DFT results

formula, case, theory, remark, "segregation energy from the film center, negative if favorable [eV per Sr]"
a free-standing (111) film of 6 cation layers cut from polar orthorhombic (Pca21) Hf0.5Zr0.5O2, "polar axis c, Hf and Zr in alternate planes, with 1 × (OH⁻ added on the positive face and H⁺ added on the negative face), doped with 1 Sr for Hf and 1 O vacancy per 45 Å² cell, dopants in the outermost cation layer at the polarization's positive face", PBEsol on r2SCAN+rVV10 geometries, the same calculation in r2SCAN+rVV10 missed its lab check; includes a lasting rearrangement of the host; the doped film is only metastable with the dopants in the middle; includes a rearrangement of a face with the dopants in the middle, -2.601
vacuum-separated ZrO2 (001) slab containing 6 cation planes and constructed from the antipolar orthorhombic structure (space group Pbca), "indices referred to a 10.1 × 5.3 × 5.1 Å cell, clean surfaces, 1 Sr substituting for Zr and 1 O vacancy per 53 Å² surface cell, dopants in the second cation layer from the surface", r2SCAN+rVV10, this method missed its lab check; includes a lasting rearrangement of the host; the doped film is only metastable with the dopants in the middle; includes a rearrangement of a face with the dopants in the middle, -1.178